DFT (PBEsol) predicts that Mn substituting for Ru at the Σ3 (111)[1-10] symmetric tilt grain boundary in CsCl-type RuAl (1.62 solute atoms per nm²) has a Mn solute magnetic moment of 2.30 Bohr magnetons.
DFT (PBEsol) gives Mn-decorated Σ3 (111)[1-10] STGB of BCC Mo (substituting for Mo, 1.45 solute atoms per nm²) (remark: the functionals differ on the solute's moment) a Mn solute magnetic moment of 0.00 Bohr magnetons.
DFT-LDA gives Mn at the Σ11 (113)[1-10] symmetric tilt grain boundary in fcc Ir (substituting for Ir, 1.17 solute atoms per nm²) a Mn solute magnetic moment of 2.45 Bohr magnetons.
DFT (PBEsol) gives Mn_Ni at the Σ5(310)[001] STGB in NiAl (CsCl structure) (1.29 solute atoms per nm²) a Mn solute magnetic moment of 2.70 Bohr magnetons.
DFT (PBEsol) predicts that the Mn-decorated (10-13)[1-210] symmetric tilt grain boundary in hcp Ru (substituting for Ru, 2.25 solute atoms per nm²) has a Mn solute magnetic moment of 2.23 Bohr magnetons.
DFT (PBEsol) predicts that Mn at the Σ27 (115)[1-10] symmetric tilt grain boundary in fcc Cu (substituting for Cu, 3.01 solute atoms per nm²) (remark: may depend on the cell's size) has a Mn solute magnetic moment of 3.48 Bohr magnetons.
DFT-LDA gives Mn-decorated Σ5 (310)[001] symmetric tilt GB in face-centred cubic Rh (substituting for Rh, 4.38 solute atoms per nm²) (remark: the solute changed the boundary's structure) a Mn solute magnetic moment of 3.61 Bohr magnetons.
r2SCAN meta-GGA predicts that Mn replacing Si at the (011) twin boundary of C54-type TiSi2 (0.88 solute atoms per nm², with a the shortest axis and c the longest) (remark: the functionals differ on the solute's moment) has a Mn solute magnetic moment of 2.96 Bohr magnetons.
DFT (PBEsol) gives the θ-CuAl2 (101)[010] symmetric tilt grain boundary with Mn replacing Cu (1.08 solute atoms per nm²) (remark: a lower structure of the clean boundary exists; the solute's site lies off the boundary plane; the functionals differ on the solute's moment) a Mn solute magnetic moment of 1.55 Bohr magnetons.